Calculated properties

Compound & Space group & System & Method & Remark & Result \\
\hline
S6Se2Ta3W & Imm2 & neutral point defect V_Se, 24 atoms per supercell & rVV10 & - & density of electronic states g(E) within roughly 0.4 eV on either side of the Fermi level 0.380 states/eV per atom \\
cesium technetium bromide (Cs2TcBr6) & Fm-3m & - & GGA-PBEsol & - & density of electronic states g(E) within roughly 0.2 eV on either side of the Fermi level 1.384 states/eV per atom \\
MgVRu2 intermetallic & P4/mmm & (110) surface, 6.3 Å thick film & HSE06 & - & calculated bandgap 0.00 eV \\
D0a AlCu3 & - & - & r²SCAN & - & a 4.189 Å; unit-cell parameter b 5.161 Å; lattice constant c 4.458 Å \\
In6S3Se2Te & Cm & 2D sheet, 1 layer thick & PET-OMAD-S+D3(BJ) (machine-learned potential) & - & formation energy per atom -0.36 eV per atom \\
Mg4RhCu3 intermetallic & P4/mmm & neutral point defect H_i, 32-atom supercell, referenced to the pure elements & TM & doubtful: it includes the strain energy of another functional's geometry & formation energy E_f -0.07 eV \\
molybdenum vanadium oxide (Mo2VO6) & P42/mnm & (001) surface, 8.3 Å thick film & BEEF-vdW & doubtful: it includes the strain energy of another functional's geometry & γ_surf 1.17 J m⁻² \\
TiIr3 & P63/mmc & Mo substituting for Ti, 1 in 6 & AM05 & - & density of electronic states g(E) within roughly 0.4 eV on either side of the Fermi level 0.762 states/eV per atom \\
Ba2AuSi & R3m & - & PET-MAD-S 1.6 (machine-learned potential) & - & C44 3.90 GPa; VRH Poisson's ratio 0.245 \\
SnSi3O8 & P-4m2 & - & LAK & - & calculated bandgap 4.19 eV \\
V2Ni13 intermetallic & P-1 & neutral point defect v_V, 30-atom host supercell, Ni-rich regime & vdW-DF2 & doubtful: it includes the strain energy of another functional's geometry & formation energy E_f 1.06 eV \\
Y3Zn2Ga intermetallic & P4/mmm & neutral point defect O_i, 24 atoms per supercell & LDA & - & density of electronic states g(E) within roughly 0.4 eV on either side of the Fermi level 0.714 states/eV per atom \\